DFT results

compound; symmetry; case; theory; calculated band gap [eV]
AlZr₄ (110); I4/m; thickness t = 19.8 Å; HSE06; 0.00
Ba3Se2Po; P-3m1; (10-10) surface, 4.1 Å film; PBEsol; 1.10
Te₂Se; R3m; two-dimensional (2D) nanosheet, 4 ML; rVV10; 0.00
Ti₄SiC₂; Cmcm; -; PBEsol; 0.00
Zn₃Ti; P6₃/mmc; -; PBEsol; 0.00
Sc₄SbTe₃ (100); I4/mmm; thickness t = 14.5 Å; HISS; 0.00
VScSb; -; (001)-oriented film, thickness t ≈ 13 Å (ordered-cell indices); HSE12s; 0.00
PdSeI₂; P1̄; -; r²SCAN; 0.26
Cs2RbScF6; -; (110) film, about 13 Å thick (on the ordered crystal's own axes); HISS+SOC; 8.28
Al₃PdY₃Si₂; -; (101̄0)-oriented film, thickness: approx. 12 Å, indexing: ordered cell, substitution: Lu for outermost Y; HSE06; 0.00
Pb2SnS3; Imm2; (010) surface, 8.8 Å film; sX-LDA; 0.54
GaIr₄Sc₅ (110); P4/mmm; thickness t = 9.1 Å; r²SCAN; 0.00
ordered Ta₂W₀.₅Mo₀.₅; -; (110)-oriented film, thickness of about 9 Å, with substitution of the outermost W by Ti; HSE06; 0.00
Hf2NiP; P21/m; (010) surface, 7.1 Å film; PBEsol+DMFT; 0.00
Sn₃Y₄La₂O₂ (101); I4/mmm; thickness t = 4.6 Å; HSE06; 0.00
Sn₆Au₃Pd (112̄0); P3m1; thickness t = 4.5 Å; HSE06; 0.00